{"compound": "CuNiRu2", "space_group": "P2/m, No. 10", "system": "neutral vacancy on the Cu sublattice, 32-atom cell", "method": "HSE", "density of states within about 0.4 eV of the Fermi level [states/eV per atom]": 0.871}
{"compound": "CuBSe2", "space_group": "Pna2_1, No. 33", "method": "SevenNet-l3i5 (machine-learned potential)", "shear modulus (Hill average) [GPa]": 32.31, "Young's modulus (Hill average) [GPa]": 84.15, "Poisson's ratio (Hill average)": 0.302, "longitudinal speed of sound in a polycrystal [km/s]": 4.532, "transverse speed of sound in a polycrystal [km/s]": 2.413, "elastic Debye temperature [K]": 309.9}
{"compound": "ordered CdSe0.875Te0.125", "space_group": "Pm, No. 6", "system": "S replacing Se (site 4 of 5), 1 in 14", "method": "r²SCAN", "calculated widest gap near the Fermi level [eV]": 1.102, "calculated gap between filled and empty levels [eV]": 1.102}
{"compound": "AgAl", "space_group": "P4/mmm", "method": "HISS", "calculated band gap [eV]": 0.00}